{"compound": "TiW3 (100) surface", "space_group": "C2/m", "system": "8.9 Å slab", "method": "EAM (force field)", "surface energy σ [J/m^2]": 2.19}
{"compound": "AuCu3O2 (0001) surface", "space_group": "R-3m", "system": "11.6 Å slab", "method": "optB86b-vdW", "remark": "doubtful: it includes the strain energy of another functional's geometry", "surface energy σ [J/m^2]": 0.62}
{"compound": "Al4AsSb3 (11-20) surface", "space_group": "R3m", "system": "10.7 Å slab", "method": "PET-OMAD-S (machine-learned potential)", "surface energy σ [J/m^2]": 0.60}
{"compound": "InAlS3 (11-20) surface", "space_group": "R3c", "system": "6.3 Å slab", "method": "GGA-PBEsol", "surface energy σ [J/m^2]": 0.56}